## La4AsN3 [Pm-3m]
MACE-MPA-0 (machine-learned potential) results
remark: doubtful: the cell and its end members may not have kept one structure
ΔH_mix relative to LaN (Fm-3m) and LaAs (Fm-3m): 306.3 meV atom⁻¹